{"compound": "Lu2CCl2", "space_group": "R-3m", "method": "rev-vdW-DF2", "remark": "doubtful", "hole mass (harmonic mean over directions) [m_e]": 0.922}
{"compound": "BaCaBiBr", "space_group": "R-3m", "method": "r²SCAN", "density [g/cm³]": 4.858, "mean distance to the nearest neighbour [Å]": 3.240, "lattice constant a [Å]": 5.305, "lattice constant c [Å]": 39.24, "mean distance from the Bi site to its 4 nearest neighbours [Å]": 3.224}
{"compound": "AuScO2", "space_group": "R-3m", "system": "at the lattice parameters of AgScO2", "method": "r2SCAN+D3(BJ)", "electron effective mass [m_e]": 0.60}
{"compound": "Ga4AlP2As3", "space_group": "Imm2", "system": "+2.4% biaxial strain in the (010) plane", "method": "HSE", "calculated smallest direct gap [eV]": 1.633, "median energy of the optical transitions [eV]": 5.014}
{"compound": "InBPSb", "space_group": "P3m1", "system": "-3.6% axial strain in the [1-100] direction", "method": "GGA-PBEsol", "volume [Å³/atom]": 21.0}
{"compound": "WCd12", "space_group": "Im-3", "method": "MACE-MPA-0 (machine-learned potential)", "shear modulus (Hill average) [GPa]": 13.18, "Young's modulus (Hill average) [GPa]": 36.59, "elastic constant C11 [GPa]": 69.43, "elastic constant C12 [GPa]": 46.69, "elastic constant C44 [GPa]": 14.55, "Poisson's ratio (Hill average)": 0.388}
{"compound": "SrPbCl6", "space_group": "R-3", "method": "GGA-PBEsol", "volume [Å³/atom]": 31.7}
{"compound": "HfGeN2O", "space_group": "I4mm", "method": "HSE", "calculated band gap [eV]": 1.17}
{"compound": "C6H4BrAsO2", "space_group": "P1", "system": "under 2 GPa pressure", "method": "DD-r2SCANH", "calculated band gap [eV]": 3.89}
{"compound": "CrNi6Sn", "space_group": "P4/mmm", "method": "MS0", "density of states within about 0.2 eV of the Fermi level [states/eV per atom]": 0.755, "spin polarisation near the Fermi level [%]": 7.18, "largest spin moment on one atom [μB]": 2.439}
{"compound": "C4H5BrN2O", "space_group": "P-1", "system": "under 1 GPa pressure", "method": "r2SCAN+D3(BJ)", "lowest optical phonon at the zone centre (negative if imaginary) [cm⁻¹]": 39.09}
{"compound": "InGa2Al3As6", "space_group": "P3m1", "system": "+0.8% uniaxial strain along [11-20]", "method": "GGA-PBEsol", "hole mass (harmonic mean over directions) [m_e]": 0.192, "energy relative to the unstrained cell [meV/atom]": 0.451, "uniaxial stress, positive in tension [GPa]": 0.783}